Simulation summary

compound  symmetry  functional  remark  highest optical phonon frequency at Γ [cm^-1]
Mg2AsH  R-3m  DFT-PBEsol  without LO-TO splitting  653
Ag3TaS3Se  R3m  PET-OMat-S (machine-learned potential)  without LO-TO splitting  384